According to TASK, rhombohedral PAt3 [R-3, No. 148] ((0001)-plane biaxial strain: +1.5%) has a reciprocal of the direction-averaged inverse hole effective mass of 1.001 mₑ.
At the PBEsol+DMFT level, trigonal MgNdNi2P2 [P-3m1, No. 164] shows a largest long-lived d-shell local moment in the paramagnetic state of 0.068 μB, a largest instantaneous d-shell magnetic moment of 0.942 μB and a quasiparticle mass enhancement of 1.205.
At the RPA@r²SCAN level, NaCaAs [F-43m] shows a ΔE_f of -0.99 eV/atom.
At the PET-OMAD-S (machine-learned potential) level, orthorhombic ordered Si0.5Ge0.25Sn0.25 [Pmm2, No. 25] ((001)-plane biaxial strain: +3%) shows a mean atomic volume of 24.6 Å^3/atom.
At the PET-MAD-S 1.6 (machine-learned potential) level, monoclinic Hf5Zr3Pt2Cu2 [Cm, No. 8] (at 6 GPa) shows a mean atomic volume of 18.3 Å^3/atom.
According to revTPSS, tetragonal MoCrW [P-4m2, No. 115] (remark: doubtful: it includes the strain energy of another functional's geometry) has a ΔE_f of 0.33 eV/atom.
According to r2SCAN, monoclinic Pd3Si4 [C2/m, No. 12] ((001)-plane biaxial strain: -1%) has a mean atomic volume of 15.6 Å^3/atom.
According to B3PW91, rhombohedral ordered Mg0.8Hg0.2S [R-3m, No. 166] has a calculated min. direct gap of 2.635 eV and a median photon energy of the optical transitions of 7.516 eV.
According to r²SCAN+rVV10, monoclinic SnSTe [P2/m, No. 10] has a theoretical density of 5.493 g/cm³, a mean NN distance of 2.709 Å, a lattice constant a of 6.483 Å, a lattice constant b of 3.895 Å, a c of 6.685 Å and an angle β between the conventional lattice vectors a and c of 94.32 °.
At the GW (G₀W₀@HSE06) level, trigonal B2SbAs [P3m1, No. 156] shows a calculated E_g of 1.18 eV.
At the PET-MAD-S 1.6 (machine-learned potential) level, hexagonal Sr5Ga5Si [P-6m2, No. 187] shows a ΔE_f of -0.50 eV/atom.
At the LDA level, CI4 [I-42m] (+0.8% uniaxial strain along [110]) shows a mean atomic volume of 32.8 Å^3/atom.